First-principles data

Within PBEsol, the Zn-Ag-Al compound Zn3Ag5Al4 in Cm, no. 8 (remark: doubtful: the cell and its end members may not have kept one structure) is found to have an energy of mixing from Ag2Al and Zn2Al in the Cmcm structure of -32.39 meV/atom.